When BaPdGe3 (I4mm) is calculated with DFT-r2SCAN, the shear modulus G is 38 GPa and the tensile modulus is 98 GPa.
When GeO6TeZn (P42nm) is calculated with DFT-r2SCAN, the shear modulus G is 105 GPa and the tensile modulus is 269 GPa.